DFT results

Calculations on Tb₂Al₃Ge₄ (space group Cmce, no. 64) with DFT (r2SCAN) (remark: 4f moments left out) yield a net magnetic moment μ of 0.00 μB per atom.